At the rev-vdW-DF2 level, the band of the O-H stretch of OH bonded to two Zr (4 modes per cell) at the reacting site before the step O-H* + HfCl4 → O-HfCl3* + HCl on hydroxylated m-ZrO2(001) with 7.5 bridging OH/nm² (in-plane cell area of 1.1 nm²) shows an average interatomic distance in the bonds that stretch of 0.972 Å.

At the rev-vdW-DF2 level, the band of the Si-O stretch of OH bonded to Si and Sn (one mode per cell) at the reacting site after the step Sn-O-H* + HfCl4 → Sn-O-HfCl3* + HCl (earlier: SnCl4 binds at O-H and loses Cl as HCl, then H2O replaces the grafted group's Cl with OH, releasing HCl (three times)) on α-cristobalite SiO2(101) with a single-silanol density of 4.9 nm⁻² (in-plane cell area of 1.6 nm²) (remark: the product may have lower forms) shows an average interatomic distance in the bonds that stretch of 1.704 Å.

At the DFT (PBEsol) level, the band of the Ga-N stretch of NH bonded to Ga and Si (mixed with the Si-N stretch of NH bonded to Ga and Si; one mode per cell) at the reacting site after the step N-H* + SiMe3(NMe2) → N-SiMe3* + HNMe2 on (10-10) face of GaN whose topmost Ga atoms each carry one NH2 and whose topmost N atoms each carry one H (in-plane cell area of 1.0 nm²) (remark: another conformer than in r2SCAN+rVV10; the product may have lower forms) shows an average interatomic distance in the bonds that stretch of 1.892 Å.

According to DFT (PBEsol), the band of the antisymmetric Si-H stretch of SiH2 bonded to two O (one mode per cell) at the reacting site after the step O-SiH3* + H2O → O-SiH2(OH)* + H2 (earlier: SiH3(NiPr2) binds at O-H and loses NiPr2 as HNiPr2) on a-InGaZnO4 with 6.9 surface OH sites per nm² (in-plane cell area of 1.2 nm²) (remark: one small patch, and a learned potential made the glass; the product may have lower forms) has an average interatomic distance in the bonds that stretch of 1.515 Å.

At the rev-vdW-DF2 level, the band of the Ge-H stretch of GeH2 bonded to C and Si (the higher in wavenumber of 2 such; one mode per cell) at the reacting site after the step GeH3CH3(g) → GeH2CH3* + H* (at the two atoms of one dimer (bare Si and bare Si)) on clean Si(001)-(2×1) surface (in-plane cell area of 2.4 nm²) (remark: the product may have lower forms) shows an average interatomic distance in the bonds that stretch of 1.545 Å.

According to DFT (PBEsol), the band of the N-H stretch of weakly hydrogen-bonded NH bonded to Hf and Si (one mode per cell) at the reacting site before the step N-Hf(NH2)(NMe2)2* + NH3 → N-Hf(NH2)2(NMe2)* + HNMe2 (earlier: Hf(NMe2)4 binds at N-H and loses NMe2 as HNMe2, then NH3 replaces the grafted group's NMe2 with NH2, releasing HNMe2) on (0001) surface of β-Si3N4 bearing 6.0 NH2 and 6.0 NH per square nanometer (in-plane cell area of 1.5 nm²) has an average interatomic distance in the bonds that stretch of 1.024 Å.

According to rev-vdW-DF2, the band of the C-H stretch of CH3 bonded to N (the 7th highest in wavenumber of 7 such; one mode per cell) at the reacting site after the step Ta(NMe2)5 → Ta(NMe2)4* + NMe2* on uncovered (0001) face of ruthenium (in-plane cell area of 1.0 nm²) (remark: the product may have lower forms) has an average interatomic distance in the bonds that stretch of 1.129 Å.

According to rev-vdW-DF2, the band of the antisymmetric Hf-O stretch of OH bonded to two Hf (mixed with the antisymmetric Hf-N stretch of NH bonded to three Hf; one mode per cell) at the reacting site after the step N-H* + HfCl4 → N-HfCl3* + HCl on aminated monoclinic HfO2(001) with 3.8 bridging NH2 and 3.8 bridging OH per nm² (in-plane cell area of 1.1 nm²) (remark: the product may have lower forms) has an average interatomic distance in the bonds that stretch of 2.078 Å.

At the r²SCAN+rVV10 level, the band of the symmetric Mo-N stretch of NH2 bonded to two Mo (one mode per cell) at the reacting site before the step NH2* → NH* + H* (earlier: NH2 is adsorbed alone) on uncovered (110) face of molybdenum (in-plane cell area of 1.1 nm²) shows an average interatomic distance in the bonds that stretch of 2.173 Å and a bond-projected interatomic force constant in Cartesian coordinates of 7.3 eV/Å².

According to DFT (PBEsol), the band of the antisymmetric N-H stretch of NH2 bonded to two Rh (2 modes per cell) at the reacting site after the step N2H4 → NH2* + NH2* (N2H4 dissociates at its N-N bond) on uncovered (111) face of rhodium (in-plane cell area of 1.0 nm²) (remark: the product may have lower forms) has an average interatomic distance in the bonds that stretch of 1.027 Å.

At the DFT (PBEsol) level, the band of the symmetric Si-C stretch of CH3 bonded to Si (one mode per cell) at the reacting site before the step O-H* + O-SiMe2(NMe2)* → (O)2SiMe2* + HNMe2 (earlier: SiMe2(NMe2)2 binds at O-H and loses NMe2 as HNMe2) on (0001)-oriented α-Al2O3 with a hydroxylated surface (15.3 bridging OH sites/nm²) (in-plane cell area of 1.4 nm²) shows an average interatomic distance in the bonds that stretch of 1.877 Å.